DFT results

According to DFT-PBE, the (111) surface of Al3Ag [#221] (4.7 Å film) has a DOS near EF (about ±0.2 eV) of 0.651 states/eV per atom.
According to DFT-PBE, hexagonal Ni3Sn (remark: doubtful) has a DOS near EF (about ±0.2 eV) of 0.584 states/eV per atom.
According to DFT (LDA), the (110) surface of CoNiSnSi [#99] (6.8 Å film) has a DOS near EF (about ±0.2 eV) of 0.680 states/eV per atom.
At the optB86b-vdW level, an isolated sheet of NbWS4 [#8] (2 layers) shows a DOS near EF (about ±0.2 eV) of 0.494 states/eV per atom.